DFT results

Calculations on ZnHg4Se2Te3 (space group I-4m2) with MACE-MPA-0 (machine-learned potential) yield a formation energy per atom of -0.25 eV atom⁻¹.
With DFT (PBEsol), we obtain for Sc4AsSe3 (space group Cmmm) (+2% biaxial strain parallel to (001)) a min. optical phonon freq. at Γ (imag. as negative) of 80.48 cm⁻¹.